DFT results

| Crystal | Symmetry | Case | Method | Remark | Result | measured |
|---|---|---|---|---|---|---|
| In₂B₅Sb₇ | R3m | - | PBEsol | - | theoretical density 6.281 g/cm³; mean nearest-neighbour (NN) spacing 2.405 Å; unit cell dimension a 3.664 Å; unit-cell parameter c 77.48 Å; mean bond length between the B site and its 4 nearest neighbours 2.252 Å | - |
| Hf2N2S | I4/mmm | - | PBEsol | - | cell volume per atom 19.7 Å³/atom | - |
| rhombohedral BaTiO3 | R3m | at 5 GPa | HSE06 | - | theoretical direct gap E_g,dir 3.695 eV | BaTiO3 (tetragonal, P4mm) at ambient pressure: smallest direct gap 3.13 eV (single crystal, 298 K, from k^2 extrapolation, optical absorption edge) |
| Lu₂Mn₃NiSi₄ | C222 | - | MACE-MPA-0 (machine-learned potential) | - | cell volume per atom 15.2 Å³/atom | - |
| LiGaSe₂ (lithium selenogallate) | I-42d | - | PBEsol | doubtful: two programs disagree under PBEsol | average lattice thermal conductivity at 300 K 7.613 W m-1 K-1; basal-plane (⊥ c) lattice thermal conductivity at T = 300 K 6.640 W m-1 K-1; phonon thermal conductivity along the c-axis at 300 K 9.558 W m-1 K-1; directionally averaged lattice thermal conductivity at 300 K without isotope scattering 7.847 W m-1 K-1 | - |
| RbK₃Ag₄Se₄ | I4mm | - | HSE06 | - | theoretical density 4.857 g/cm³; mean nearest-neighbour (NN) spacing 2.997 Å; unit cell dimension a 6.465 Å; unit-cell parameter c 15.54 Å; mean interatomic distance between potassium and its 9 nearest neighbouring atoms 3.426 Å; mean interatomic distance between rubidium and its 9 nearest neighbouring atoms 3.479 Å | - |
| Ba₂BiNbO₆ | C2/m | - | PBEsol | - | electron band mass 0.48 m_e | - |
| Ca₄N₂ClI | R-3m | - | r2SCAN+D4 | - | softest optical mode frequency at q = 0 (negative if unstable) 65.96 cm⁻¹; orientationally averaged electronic relative permittivity ε_r,∞ 4.742; isotropically averaged refractive index n(λ → ∞) 2.178; refractive index difference n_e − n_o -0.056 | - |
| AgPS₃ | Immm | - | r2SCAN | - | theoretical direct gap E_g,dir 1.532 eV | - |
| Pb3GeO6 | R-3 | - | AM05 | - | theoretical band gap E_g 0.35 eV | - |
| SnGe₅C₂ | Cmm2 | - | HSE12s | - | cell volume per atom 17.9 Å³/atom | - |
| KAgZnSeS | P-1 | - | r2SCAN+D3(BJ) | - | electron band mass 0.32 m_e | - |
| Sc3CuGa5 | P-62m | - | PBEsol | - | c33 166.2 GPa; c44 87.70 GPa; VRH Poisson's ratio 0.264; longitudinal sound velocity v_l (polycrystalline) 5.283 km/s; transverse acoustic velocity v_T in polycrystalline form 2.993 km/s; Debye temperature (elastic) 388.1 K | - |
| TiSeTe | P-3m1 | at the lattice parameters of HfSeTe | r2SCAN+D3(BJ) | doubtful | density of states within about 0.2 eV of the Fermi energy 0.450 states/eV per atom | - |
| W₂Cr₃Fe | Amm2 | - | optB88-vdW | - | total magnetic moment per atom 0.35 μ_B/atom | - |
| zinc-blende magnesium selenide | F-43m | - | DD-r2SCANH | - | theoretical band gap E_g 4.59 eV | band gap 4.05 eV (zinc blende, 300 K) |